Calculated properties

| Compound | System | Functional | Strontium–sulfur distance [Å] |
|---|---|---|---|
| gaseous SrS⁻ | doublet, anion of: strontium monosulfide | ωB97X-D3(BJ) | 2.499 |